Calculated properties

According to r²SCAN ΔSCF on r²SCAN+rVV10 geometries, a B atom (bonded to 3 Cl) of intact adsorbed BCl3 on bare RuAl(110) (coverage 1.00 per nm²) (remark: its lab check passed, but had no case like this; at best metastable, as a reacted form is lower) has a binding energy of the B 1s photoemission line (zero at the Fermi level, calibrated using one measured line) of 191.65 eV.